First-principles data

We ran HSE06 hybrid DFT on the Niᵢ defect in AlSb (remark: a lower state may be missing; spin-orbit coupling matters here, and is left out; less sure for a partly filled d or f shell; this method missed its lab check) and found that its transition level above valence band (+1/0) is 0.50 eV and its transition level below conduction band (+1/0) is 1.26 eV.